Simulation summary

r²SCAN+rVV10, for the best-conducting or the mean polarisation predicts that orthorhombic sodium barium rhodium arsenide (NaBaRh4As4) [#65] has an energy of the lowest plasmon for the best-conducting or the mean polarisation of 13.92 eV.
r²SCAN, for the best-conducting or the mean polarisation gives YPt2In [Fm-3m] (remark: above a zero of ε1 at 2.64 eV that is too damped to count) an energy of the lowest plasmon for the best-conducting or the mean polarisation of 12.30 eV.
PBEsol, for the best-conducting or the mean polarisation gives CsCl-type YCu (wavelength: 555, thickness: 10) (remark: above a zero of ε1 at 2.55 eV that is too damped to count) an energy of the lowest plasmon for the best-conducting or the mean polarisation of 10.06 eV.
r²SCAN, for the best-conducting or the mean polarisation gives orthorhombic titanium boride (Ti2B) [#63] (remark: above a zero of ε1 at 2.23 eV that is too damped to count) an energy of the lowest plasmon for the best-conducting or the mean polarisation of 8.21 eV.
r²SCAN, for the best-conducting or the mean polarisation predicts that tetragonal niobium selenide (Nb5Se4) [#87] has an energy of the lowest plasmon for the best-conducting or the mean polarisation of 21.89 eV.
r²SCAN+rVV10, for the best-conducting or the mean polarisation gives hexagonal ZrNiIn intermetallic [#189] (wavelength: 633, thickness: 10) an energy of the lowest plasmon for the best-conducting or the mean polarisation of 14.32 eV.
r²SCAN, for the best-conducting or the mean polarisation gives Hf4N5 [C2/m] an energy of the lowest plasmon for the best-conducting or the mean polarisation of 15.94 eV.
r²SCAN, for the best-conducting or the mean polarisation predicts that ZrTa5C3 [P31m] has an energy of the lowest plasmon for the best-conducting or the mean polarisation of 21.80 eV.
r²SCAN, for the best-conducting or the mean polarisation predicts that hexagonal TaSeS [#186] (wavelength: 633, thickness: 200) (remark: above a zero of ε1 at 1.69 eV that is too damped to count) has an energy of the lowest plasmon for the best-conducting or the mean polarisation of 21.43 eV.
r²SCAN, for the best-conducting or the mean polarisation gives orthorhombic Y2Pt intermetallic [#62] an energy of the lowest plasmon for the best-conducting or the mean polarisation of 12.79 eV.
r²SCAN+rVV10, for the best-conducting or the mean polarisation predicts that orthorhombic Li2PdPt intermetallic [#62] (wavelength: 633, thickness: 10) has an energy of the lowest plasmon for the best-conducting or the mean polarisation of 9.00 eV.
PBE, for the best-conducting or the mean polarisation gives cubic iridium gallium silicide (IrGaSi) [#216] (wavelength: 532, thickness: 10) an energy of the lowest plasmon for the best-conducting or the mean polarisation of 19.51 eV.
PBEsol, for the best-conducting or the mean polarisation gives cubic PdHg2 intermetallic [#225] (wavelength: 633, thickness: 10) an energy of the lowest plasmon for the best-conducting or the mean polarisation of 8.46 eV.
r²SCAN, for the best-conducting or the mean polarisation gives tetragonal Na2Sr2Pd intermetallic [#139] an energy of the lowest plasmon for the best-conducting or the mean polarisation of 4.53 eV.
r²SCAN, for the best-conducting or the mean polarisation gives B2 YAu [Pm-3m] an energy of the lowest plasmon for the best-conducting or the mean polarisation of 11.09 eV.
r²SCAN, for the best-conducting or the mean polarisation gives orthorhombic Ta2Nb3 intermetallic [#69] an energy of the lowest plasmon for the best-conducting or the mean polarisation of 13.70 eV.